Computed values

Within band alignment in G0W0 (on r2SCAN's bands), the (010) face of orthorhombic Hg2MgSe3 [Imm2] is found to have an IP (G0W0, most stable surface) of 6.82 eV and an EA (G0W0) of 5.73 eV.
Within r2SCAN, the (011) face of orthorhombic As2In2SeZn [Imm2] is found to have a surface energy of 0.65 J m-2.